Simulation summary

| compound | system | theory | remark | result |
|---|---|---|---|---|
| the gas-phase ligand exchange Rh(C2H4)2Cp + Al(CH3)3 → Rh(C2H4)2(CH3) + Al(CH3)2Cp | - | ωB97M-V//ωB97X-D3(BJ) | not checked against measurements | transition-state enthalpy at 298 K (relative to the separated reactants, singlet path, step 1 of 2) 77.2 kJ/mol |
| the gas-phase ligand exchange Pt(CH3)3Cp + AlH3 → PtH(CH3)2Cp + AlH2(CH3) | - | ωB97M-V//ωB97X-D3(BJ) | not checked against measurements | transition-state enthalpy at 298 K (relative to the separated reactants, singlet path, step 1 of 2) 35.9 kJ/mol |
| gas-phase ligand exchange Ir(acac)(CO)2 + SiH3N(CH3)2 → Ir(N(CH3)2)(CO)2 + SiH3OC(CH3)(CHC(CH3)(O)) | acac: acetylacetonate | ωB97M-V//ωB97X-D3(BJ) | not checked against measurements; a far lower saddle may exist | transition-state enthalpy at 298 K (relative to the separated reactants, singlet path, step 1 of 2) 28.6 kJ/mol |
| gas-phase silylation Rh(cod)Cp + SiH4 → Rh(SiH3)(cod) + CpH | cod: 1,5-cyclooctadiene | ωB97M-V//ωB97X-D3(BJ) | not checked against measurements; one step's saddle wasn't found in DFT | transition-state enthalpy at 298 K (relative to the separated reactants, singlet path, step 2 of 2) 143.7 kJ/mol |
| gas-phase oxidative addition Ru(chd)(CO)2 + HCl → RuH(chd)Cl(CO)2 | chd: 1,3-cyclohexadiene | ωB97M-V//ωB97X-D3(BJ) | this method missed its lab check on activation energies; part of the path wasn't followed, so the barrier may be higher; a lower saddle may exist | transition-state enthalpy at 298 K (relative to the separated reactants, singlet path, step 1 of 2) -28.6 kJ/mol |
| the gas-phase ligand exchange MoH2Cp2 + AlCl3 → MoH2CpCl + AlCpCl2 | - | PW6B95-D3(BJ)//ωB97X-D3(BJ) | not checked against measurements | transition-state enthalpy at 298 K (relative to the separated reactants, singlet path, step 2 of 2) 92.5 kJ/mol |
| gas-phase ligand-exchange reaction HfCl4 + Zn(C2H5)2 → Hf(C2H5)Cl3 + Zn(C2H5)Cl | - | r2SCAN-D4//ωB97X-D3(BJ) | not checked against measurements; the saddle lies below the separated products; part of the path wasn't followed, so the barrier may be higher | transition-state enthalpy at 298 K (relative to the separated reactants, singlet path) -22.6 kJ/mol |
| gas-phase ligand-exchange reaction Ta(CH3)3Cl2 + AlH3 → TaH(CH3)2Cl2 + AlH2(CH3) | - | PW6B95-D3(BJ)//ωB97X-D3(BJ) | not checked against measurements; one step's saddle wasn't found in DFT | transition-state enthalpy at 298 K (relative to the separated reactants, singlet path, step 2 of 2) -52.3 kJ/mol |